Computed values

compound	space group	system	functional	remark	result
Na5WO4N	Cmc21	-	r2SCAN+rVV10	-	volume 13.4 Å³ per atom
Cs2Th2S5	Cmce	-	r2SCAN+rVV10	-	D_calc 5.67 g/cc; energy relative to competing phases -19 meV per atom; cohesive energy per atom 5.38 eV atom⁻¹
BaZnF4	Cmc21	-	r2SCAN+rVV10	-	G 29 GPa; tensile modulus 75 GPa
α-MnMoO4	-	-	HSE06	-	net spin moment 0.00 μ_B/atom
hexagonal Sc6FeAs2	P-62m	-	r2SCAN+rVV10	-	D_calc 4.44 g/cc; energy relative to competing phases 24 meV per atom; cohesive energy per atom 4.79 eV atom⁻¹; density of states at the Fermi level 0.77 per eV per atom
monoclinic Ca2MnTiO6	P21/c	temperature: 300	HSE06	without scattering by spins	largest principal value of the lattice thermal conductivity tensor at room temperature (HSE06, phonon BTE) 6.13 W/m·K; direction-averaged LTC in the isotopically pure limit at room temperature (phonon BTE at the HSE06 level) 5.80 W/m·K; BTE-calculated a-axis lattice thermal conductivity κL at room temperature at the HSE06 level 6.00 W/m·K; HSE06 phonon thermal conductivity in the b direction at room temperature from Boltzmann transport theory 5.92 W/m·K; lattice part of the thermal conductivity parallel to c at room temperature (Boltzmann transport theory, HSE06 hybrid DFT) 5.42 W/m·K
tetragonal CsMg4P3	P4/mmm	-	HSE06	-	theoretical energy gap 2.05 eV
Al2BiSb	P-4m2	temperature: 300, mass of: Bi, mass: 74.9	Boltzmann equation in r2SCAN+rVV10, with Bi's mass set to 74.9	-	κl,avg (300 K, BTE, r2SCAN, mass of one element modified) 36.33 W/m·K; largest eigenvalue of κ_lat (r2SCAN, phonon BTE, T = 300 K, one element's mass altered) 37.80 W/m·K; smallest principal component of the lattice thermal conductivity tensor at room temperature from the Boltzmann transport equation with r²SCAN and a modified mass for one element 33.40 W/m·K; ratio of maximum to minimum directional lattice thermal conductivity at room temperature from the Boltzmann transport equation with r2SCAN and an altered atomic mass for one element 1.13; isotopically pure average lattice thermal conductivity at room temperature (r2SCAN, BTE, one element's mass changed) 36.84 W/m·K; mean phonon Γ/ω at room temperature (r2SCAN BTE, atomic mass of one species altered) 0.30 %